O-atom transfer RhCl(PF3)2(g) + N2O(g) → RhOCl(PF3)2(g) + N2(g) / transition-state theory with Eckart tunneling on PBE0-D3(BJ)//ωB97X-D3(BJ) (remark: the same calculation in ωB97M-V missed its lab check on rates; spin-contaminated; a lower saddle may exist; needs a change of spin, so may be far slower; a far lower saddle may exist) / log10 of the rate constant in cm³ molecule⁻¹ s⁻¹ (100 °C, singlet path, high-pressure limit): -33.5 / log10 of the rate constant in cm³ molecule⁻¹ s⁻¹ (200 °C, singlet path, high-pressure limit): -29.1 / log10 of the rate constant in cm³ molecule⁻¹ s⁻¹ (300 °C, singlet path, high-pressure limit): -26.2 / log10 of the rate constant in cm³ molecule⁻¹ s⁻¹ (400 °C, singlet path, high-pressure limit): -24.1
amorphous SnO2, reaction Sn-O + H2O → Sn-OH + H-O of one molecule with one Sn-O bond, at one 1.97 Å bond picked for a low product, with the attacked Sn bonded to 5 O, and the leaving O to 2 Sn at an angle of 142° to the bond / PBE0-D3(BJ) on r2SCAN+rVV10 geometries (remark: barely checked against measurements; a learned potential made the glass; other bonds change too; probably about 0.2 eV too low, to judge by coupled cluster on molecules; the search is unsure in glasses with a metal; the attacked bond doesn't fully break) / transition-state energy (relative to the free gas and the empty glass): -0.44 eV / activation barrier (from the molecule's lowest state beside the bond): 0.39 eV
aqueous cleavage of the Si-O bond of Si(CH3)2(OH)-OH (a cluster model of a low-k organosilicate) by OH⁻, 1 M etchant, 3 more waters treated explicitly, associative channel / DLPNO-CCSD(T)/CBS//B3LYP-D4 plus ωB97M-V/SMD solvation (remark: this method missed its lab check; the change with temperature is unreliable) / log10 of the Eyring rate per bond in s⁻¹ (80 °C, 1 mol/L of etchant): 1.6
C (Fd-3m), O on C's site, net spin 0 μB at charge 0 and 1 μB at charge -1 / HSE06 (remark: the spin is unsure; may be a broken-symmetry spin state; such values missed their lab check) / relaxation energy (charge 0, from the geometry of charge -1): 0.17 eV / Huang Rhys factor (charge 0, from the geometry of charge -1): 2.5 / effective phonon energy (charge 0, along the 0/-1 configuration coordinate): 70 meV / relaxation energy (charge -1, from the geometry of charge 0): 0.11 eV / Huang Rhys factor (charge -1, from the geometry of charge 0): 1.8 / effective phonon energy (charge -1, along the 0/-1 configuration coordinate): 61 meV
unmodified gold (111), ordered monolayer of the phosphonic acid C11H25O4P (R-PO(OH)2 → RPO3H* + ½ H2, R = 11-hydroxyundecyl), molecules packed at 3.43 per nm², 1 to a cell / rev-vdW-DF2 (remark: not checked against measurements; without the herringbone reconstruction) / reaction energy per molecule (from the uncoated surface and the gas, negative if favourable): -1.31 eV / reaction energy per area (from the uncoated surface and the gas, negative if favourable): -4.5 eV/nm² / work function of the uncoated surface: 5.46 eV
the reaction PtF6(g) + 3 Zn(C2H5)2(g) → Pt(s) + 3 Zn(g) + 6 C2H4(g) + 6 HF(g) / rev-vdW-DF2 (remark: this method missed its lab check, putting depositions too far uphill) / electronic reaction energy: -2.38 eV / reaction free energy with each gas at 1 bar (200 °C): -9.71 eV / reaction free energy with each gas at 1 bar (300 °C): -11.13 eV / reaction free energy with each gas at 1 bar (400 °C): -12.55 eV
GeH$_3$Cl + BH$_3$ → GeH$_4$ + BH$_2$Cl (gas-phase ligand exchange) / PBE0-D3(BJ)//ωB97X-D3(BJ) (remark: not checked against measurements) / activation enthalpy at 298 K (from separated reactants, singlet path): 22.3 kJ/mol
amorphous In-Ga oxide (In:Ga = 1:1), In atom (bonded to 5 O; to 6 O without the defect; 2.45 Å from the defect) at an O vacancy (charge +2; the missing O was bonded to 2 In and 2 Ga; nearest metals Ga at 2.0 Å, Ga at 2.1 Å, In at 2.4 Å, In at 2.5 Å and Ga at 3.2 Å) / HSE06 on r2SCAN geometries (remark: such values missed their lab check, which had only other elements; a learned potential made the glass) / quadrupole coupling C_Q of ¹¹⁵In: -266 MHz
Br-Si(100)(2×1) with one Si-Br bond on each dimer atom, one impact of a neutral 25 eV Ne atom, along the normal, straight-in line passing 0.93 Å from Br (z = +2.1 Å) and 0.70 Å from Si (z = 0), z from the top, slab at 0 K, depth convention positive below the host's highest atom / r2SCAN molecular dynamics (remark: one trajectory, not a mean) / gain in potential energy (at 250.5 fs): 12.10 eV / gain in potential energy (at 586.5 fs): 7.89 eV
the reaction RuF5* → RuF4* + F* on Ru/Si-terminated CsCl-type RuSi(110) precovered with 10.3 H per nm², 0.97 nm² cell / harmonic transition-state theory on RPBE//rev-vdW-DF2 (remark: the barrier may be far too high, as the path may not begin at the reactant's lowest pose; the layer rearranges into a higher form than its reference, and a lower one may exist; the barrier may be far too high, as the top wasn't joined to the reactant; no saddle, as the path falls straight to the products; may be too fast, as any rise to the separated fragments isn't counted) / log10 of the reaction probability per collision from the gas (300 °C, if the layer doesn't block it): 0.0
amorphous indium gallium zinc oxide with an atomic ratio of In:Ga:Zn = 3:2:1, O atom (bonded to 1 In and 2 Ga; 3.23 Å from the defect) at an O vacancy with one H 2.8 Å away (charge -1; as H on metal; the missing O was bonded to 4 In; the metals nearest to the vacant site are In at 1.7 Å, In at 2.0 Å, In at 2.2 Å, In at 2.4 Å and Ga at 3.4 Å) / r2SCAN (remark: such values missed their lab check; a learned potential made the glass; it may ionize in a larger cell; metals trap two of the electrons, and in HSE06 such forms are almost never as stable as charge +1) / quadrupole coupling C_Q of ¹⁷O: 4.08 MHz / field-gradient asymmetry η: 0.59
β-Si3N4(0001) with 6.0 NH2 and 6.0 NH per nm², band of the antisymmetric C-H stretch of CH2 bonded to two C (mixed with the antisymmetric C-H stretch of CH3 bonded to C; one mode per cell) at the reacting site after the step N-H* + Si(nPr)(OMe)3 → N-Si(nPr)(OMe)2* + MeOH, 1.5 nm² cell / r2SCAN+rVV10 (remark: such values missed their lab check in r2SCAN+rVV10; the product may have lower forms) / harmonic wavenumber: 3046 cm-1 / anharmonic wavenumber (Morse estimate): 2915 cm-1 / harmonic wavenumber with D in place of H: 2256 cm-1
F⁻ attack on a SiF$_3$-OSiH$_3$ cluster representing SiO$_2$ with Si–O bond rupture in aqueous medium, cluster-continuum, 1 added explicit waters, etchant at 1 M, addition–elimination via an adduct / ωB97M-V/SMD//B3LYP-D4 (remark: this method missed its lab check; no saddle was found, so a constrained structure stands in for it; with so few waters the separated reactants lie too high, so the etchant seems too reactive) / electronic energy of the first transition state relative to the separated reactants (Si-O forms and H transfer): -16.1 kJ/mol
Ir (#225), interstitial Ar atom (Ar$_\text{i}$), most favorable position, Ar 4-fold coordinated by Ir / r2SCAN (remark: rough, from a coarse k-mesh) / relaxation volume: 25.3 Å³
4H-SiC(0001) surface with each topmost Si atom terminated by one H atom, etch step (*C)3Si• + NF3(g) → (*C)3SiF + NF2(g) (the dangling bond taking F from NF3), lateral cell size: 0.98 nm² / HSE06-D3(BJ)//r2SCAN+rVV10 with a ωB97M-V cluster correction (remark: r2SCAN+rVV10 missed its lab check on barriers; on the hexagonally stacked one of this polytype's two terraces; semilocal DFT tends to lower or remove radicals' barriers) / activation barrier (from the adsorbed state): 0.28 eV / transition-state energy (relative to the separated reactants): 0.17 eV / reverse barrier (from an intermediate): 4.55 eV / overall barrier (largest rise from any state to a later one, desorption included): 0.28 eV
2H-WSe2 (P63/mmc), Cl on Se's site next to O on Se's site, 2H polytype, at the measured lattice, charge 0, Cs symmetry, local vibrational mode: the highest of 4, mainly a stretch of W-O / RPBE / harmonic wavenumber (72-site cell, one k-point): 489 cm-1
gaseous Ir(PF3), name: (trifluorophosphine)iridium / binary-encounter-Bethe (BEB) theory on G0W0 levels//ωB97X-D3(BJ) (remark: not checked against measurements) / total electron-impact ionization cross section at 10 eV: 0.479 Å² / total electron-impact ionization cross section at 12 eV: 1.57 Å² / total electron-impact ionization cross section at 15 eV: 3.07 Å² / total electron-impact ionization cross section at 20 eV: 5.51 Å² / total electron-impact ionization cross section at 30 eV: 9.27 Å² / total electron-impact ionization cross section at 50 eV: 12.5 Å²
amorphous In-Ga oxide (In:Ga = 3:1), nearest metal to an H on metal at interstitial H (charge -1) / HSE06 on r2SCAN geometries (remark: such values missed their lab check, which had only other elements; a learned potential made the glass; some sites may ionize in a larger cell; some sites aren't minima in HSE06; some sites include a lasting rearrangement of the glass; most sites probably have a lower form) / size of the quadrupole coupling C_Q of ¹¹⁵In (mean over 26 sites where that is In): 253 MHz / size of the quadrupole coupling C_Q of ¹¹⁵In (lowest of 26 sites where that is In): 92 MHz / size of the quadrupole coupling C_Q of ¹¹⁵In (highest of 26 sites where that is In): 560 MHz / scatter (1σ) of the size of the quadrupole coupling C_Q of ¹¹⁵In (over 26 sites where that is In): 98 MHz / size of the quadrupole coupling C_Q of ¹¹⁵In (mean over the 10 sites where it's bonded to 4 O and 1 H): 314 MHz / size of the quadrupole coupling C_Q of ¹¹⁵In (mean over the 14 sites where it's bonded to 5 O and 1 H): 212 MHz
gas-phase ligand exchange TiH2CpCl + SiH4 → TiH3Cp + SiH3Cl / ωB97X-D3(BJ) / Ti-H distance (new bond in the first product): 1.71 Å / Ti-H Mayer bond order (new bond in the first product): 0.95 / Hirshfeld charge on the Ti in the first product: 0.37 e / Si-Cl distance (new bond in the second product): 2.05 Å / Si-Cl Mayer bond order (new bond in the second product): 1.13 / Hirshfeld charge on the Si in the second product: 0.34 e
CHN(CH)CH$_2$CH$_2$N(ads) → CHN(CH)CH$_2$CHN(ads) + H(ads) on CoSi$_2$(110) with mixed Co/Si termination / RPBE//rev-vdW-DF2 (remark: not checked against measurements) / reaction energy (each species adsorbed separately): 1.10 eV
AlN(10-10), with one NH2 on each top Al and one H on each top N, reaction N-H* + AlHMe2 → N-AlMe2* + H2 (first ligand exchange), 0.93 nm² cell / transition-state theory on rev-vdW-DF2//r2SCAN+rVV10 (remark: r2SCAN+rVV10 missed its lab check on barriers) / log10 of the rate constant of crossing the barrier in s⁻¹ (from the adsorbed state, 100 °C): 3.6 / log10 of the rate constant of crossing the barrier in s⁻¹ (from the adsorbed state, 200 °C): 5.6 / log10 of the rate constant of crossing the barrier in s⁻¹ (from the adsorbed state, 300 °C): 6.9 / log10 of the rate constant of crossing the barrier in s⁻¹ (from the adsorbed state, 400 °C): 7.8
C-doped GaP (F-43m, 6.25% of Ga sites substituted, 1.5×10²¹ cm⁻³), without spin-orbit coupling, periodic arrangement of neutral dopant atoms, undoped bulk r2SCAN cell dimensions / TASK on r2SCAN geometries (remark: not checked against measurements) / theoretical mean energy of the minority-spin impurity band in the gap (above the valence band edge): 1.87 eV / theoretical bottom of the minority-spin impurity band in the gap (above the valence band edge): 1.36 eV / theoretical top of the minority-spin impurity band in the gap (above the valence band edge): 2.02 eV / filling of the minority-spin impurity band in the gap: 16 % / share on C of the minority-spin impurity band in the gap: 20 % / share on C's neighbors of the minority-spin impurity band in the gap: 36 %
alpha-quartz GeO2 (P3121), Hf on Ge's site next to interstitial H, charge 0, spin 1/2, about C1 symmetry, nucleus: O with 1 H at 0.98 Å, 1 Hf at 2.02 Å and 1 Ge at 2.18 Å, 2.18 Å from the atom with the most spin / DD-PBE0 on HSE06 geometries (remark: this charge is never the stable one) / isotropic ¹⁷O hyperfine coupling a: -155 MHz / axial ¹⁷O hyperfine coupling b (A∥ = a + 2b): -25.5 MHz / quadrupole coupling eQVzz/h of ¹⁷O: -5.84 MHz / net spin on the atom (in its Voronoi cell): 0.158 electrons
PdSi (Pnma), MnP-type structure, axes b < a < c, in tension along [100], other stresses relaxed / RPBE / true tensile stress (at 1% tensile strain): 1.28 GPa / true tensile stress (at 2.5% tensile strain): 2.37 GPa / true tensile stress (at 5% tensile strain): 5.18 GPa / true tensile stress (at 7.5% tensile strain): 7.00 GPa / true tensile stress (at 10% tensile strain): 8.54 GPa / true tensile stress (at 12.5% tensile strain): 10.1 GPa
amorphous In-Ga-Zn oxide (In:Ga:Zn = 10:1:1), nearest metal to an H on metal at an O vacancy holding one H (charge +1) / r2SCAN (remark: such values missed their lab check, which had only other elements; a learned potential made the glass) / size of the quadrupole coupling C_Q of ¹¹⁵In (mean over 15 sites where that is In): 196 MHz / size of the quadrupole coupling C_Q of ¹¹⁵In (lowest of 15 sites where that is In): 64 MHz / size of the quadrupole coupling C_Q of ¹¹⁵In (highest of 15 sites where that is In): 403 MHz / scatter (1σ) of the size of the quadrupole coupling C_Q of ¹¹⁵In (over 15 sites where that is In): 96 MHz / size of the quadrupole coupling C_Q of ¹¹⁵In (mean over the 10 sites where it's bonded to 4 O and 1 H): 202 MHz
O$_2$ on an otherwise clean Ag(111) surface, 0.87 intact molecules per nm² / r2SCAN+rVV10 / shortest bond from adsorbate O to surface Ag: 2.34 Å / largest change in O-O bond length on adsorption: 0.079 Å
reaction MoH2(EtCp)2* → MoH(EtCp)2* + H* on Mo(110) precovered with 9.1 O per nm², periodic surface cell of 1.75 square nanometres / r2SCAN+rVV10//rev-vdW-DF2 (remark: the same calculation in rev-vdW-DF2 missed its lab check on clean surfaces' barriers; an adsorbate's ring lies on the surface, and has nearly left its metal) / activation barrier from the adsorbed reactant: 0.26 eV
monolayer MoS$_2$ with one in 16 top-layer S atoms missing, etch step COF2(g) → COF (near the surface, with no covalent bond to it) + F (on 3 Mo) (COF2 breaking its C-F bond), lateral cell size: 1.40 nm² / r2SCAN+rVV10 / zero-point correction to the activation barrier (from the adsorbed state): -0.09 eV / zero-point correction to the transition-state energy (relative to the separated reactants): -0.08 eV / zero-point correction to the adsorption energy before reaction: 0.01 eV / zero-point correction to the reaction energy (from the separated reactants to the product): -0.08 eV
elementary step CH$_3$Br* + * → CH$_3$* + Br* on Mo$_5$Si$_3$(110) with Si termination / optB88-vdW//rev-vdW-DF2 (remark: the same calculation in rev-vdW-DF2 missed its lab check) / activation barrier from the adsorbed reactant: 0.32 eV / energy of the transition state relative to the gas-phase reactant: -0.30 eV
dissociation of adsorbed SiFI3 into adsorbed SiFI2 and I on Si/Ti-terminated C54 TiSi2(131) (a < b < c setting) / rev-vdW-DF2 (remark: this method missed its lab check; an adsorbate has partly split; close to its periodic image, so may depend on the cell's size; it probably has a faster way to split; no saddle, as the path falls straight to the products; the top lies below the separated reactants or products) / energy of the proposed path's top above the adsorbed reactant: -0.09 eV
H interstitial near the interface of fully strained Al$_{0.5}$Ga$_{0.5}$N on GaN(0001), in the GaN layer, 2.7 Å from its Ga-polar (0001) boundary with Al$_{0.5}$Ga$_{0.5}$N (interface 1), +1 state bonded to 1 N, -1 state to 3 Ga / TASK (remark: one site in one model; its depth differs with its charge; the same calculation in HSE06 missed its lab check) / transition level above valence band of GaN (+1/-1): 2.47 eV
the reaction AlH2(EtCp)* → AlH(EtCp)* + H* on Al/Ru-terminated RuAl(110) / r2SCAN+rVV10//rev-vdW-DF2 (remark: the same calculation in rev-vdW-DF2 missed its lab check; the slab's lower magnetic state isn't used; the top lies below the separated reactants or products) / energy of the transition state relative to the gas-phase reactant: -4.89 eV